First-principles data

Formula & Space group & System & Functional & Remark & ²⁹Si HFC A$_{xx}$ (principal value of smallest magnitude) [MHz] & ²⁹Si principal hyperfine coupling constant (intermediate in magnitude) [MHz] & ²⁹Si A-tensor eigenvalue of greatest magnitude [MHz] \\
\hline
3C-SiC & - & C monovacancy adjacent to P substituting for Si, 3C polytype, charge 0, spin 1/2, about Cs symmetry, nucleus: Si with 4 C at 1.88 to 1.89 Å, 3.05 Å from the atom with the most spin, mean of 2 alike & HSE06 & the isotropic part lacks core polarization & -17.6 & -18.1 & -22.8 \\
diamond cubic Si & - & Zn on a lattice site adjacent to Se on a lattice site, charge +1, spin 1/2, about Cs symmetry, nucleus: Si with 1 Zn at 2.33 Å and 3 Si at 2.33 to 2.34 Å, 4.0 Å from the atom with the most spin & HSE06 & probably depends on the cell's size; rough, as it's sensitive to the k-mesh; the isotropic part lacks core polarization & 8.56 & 11.9 & 12.6 \\
HfSiO4 & I41/amd & F on O's site next to La on Hf's site, charge -1, spin 1/2, about Cs symmetry, nucleus: Si with 3 O at 1.64 to 1.65 Å and 1 F at 1.85 Å, with the most spin & HSE06 & this charge is never the stable one; the isotropic part lacks core polarization & -581 & -583 & -699 \\
low quartz (SiO$_{2}$) & - & Ga substituting for Si adjacent to As substituting for Si, charge -1, spin 1/2, about C1 symmetry, nucleus: Si with 4 O at 1.60 to 1.63 Å, 2.96 Å from the atom with the most spin & HSE06 & this charge is never the stable one; the isotropic part lacks core polarization & 11.6 & 12.8 & 13.9 \\
beta-Si$_{3}$N$_{4}$ & P6$_{3}$/m & Ge substituting for Si adjacent to C substituting for Si, charge -1, spin 1/2, about C1 symmetry, nucleus: Si with 4 N at 1.73 to 1.75 Å, 2.71 Å from the atom with the most spin & HSE06 & the isotropic part lacks core polarization & -18.9 & -19.8 & -26.0 \\
sinoite (Si$_{2}$N$_{2}$O) & - & Mn substituting for Si, charge -1, spin 2, about C1 symmetry, nucleus: Si with 1 O at 1.64 Å and 3 N at 1.67 to 1.74 Å, 3.13 Å from the atom with the most spin & HSE06 & the isotropic part lacks core polarization & -3.95 & -4.43 & -5.79 \\